{"formula": "wurtzite AlN", "case": "pair made of a germanium-for-aluminum substitution and a boron-for-aluminum substitution, charge 0, spin 1/2, about C1 symmetry, nucleus: B with 4 N at 1.58 to 1.69 Å, part of the defect, 3.14 Å from the atom with the most spin", "xc": "r²SCAN on HSE06 geometries", "remark": "this charge is never the stable one; in a test radical the isotropic part was over 25% off the all-electron value", "isotropic ¹¹B hyperfine coupling a [MHz]": 26.5, "axial ¹¹B hyperfine coupling b (A∥ = a + 2b) [MHz]": 2.91}
{"formula": "zinc-blende BN", "case": "pair made of a hydrogen interstitial and a boron-site vacancy, charge +1, spin 3/2, about C3v symmetry, nucleus: B with 4 N at 1.53 to 1.57 Å, 1.53 Å from the atom with the most spin, mean of 3 alike", "xc": "PBEsol on HSE06 geometries", "remark": "a state with opposed spins is lower; not HSE06's ground state; not a gapped ground state in this method", "isotropic ¹¹B hyperfine coupling a [MHz]": -4.72, "axial ¹¹B hyperfine coupling b (A∥ = a + 2b) [MHz]": 0.77, "quadrupole coupling eQVzz/h of ¹¹B [MHz]": 0.33, "net spin on the atom (in its Voronoi cell) [electrons]": 0.000}
{"formula": "Si2N2O", "sg": "Cmc21", "case": "pair made of a boron-for-silicon substitution and a boron-for-silicon substitution, charge -1, spin 1/2, about C1 symmetry, nucleus: B with 1 O at 1.46 Å and 3 N at 1.55 to 1.68 Å, part of the defect, 1.68 Å from the atom with the most spin", "xc": "PBEsol on HSE06 geometries", "isotropic ¹¹B hyperfine coupling a [MHz]": -11.8, "axial ¹¹B hyperfine coupling b (A∥ = a + 2b) [MHz]": 1.64, "quadrupole coupling eQVzz/h of ¹¹B [MHz]": 0.58, "net spin on the atom (in its Voronoi cell) [electrons]": -0.009}
{"formula": "zinc-blende GaAs", "case": "pair made of a gallium-on-arsenic antisite and a boron-for-gallium substitution, charge -1, spin 1/2, about Cs symmetry, nucleus: B with 1 Ga at 2.12 Å and 3 As at 2.15 Å, part of the defect, 2.12 Å from the atom with the most spin", "xc": "DFT-HSE06", "remark": "in a test radical the isotropic part was over 25% off the all-electron value", "isotropic ¹¹B hyperfine coupling a [MHz]": -9.61, "axial ¹¹B hyperfine coupling b (A∥ = a + 2b) [MHz]": -0.21}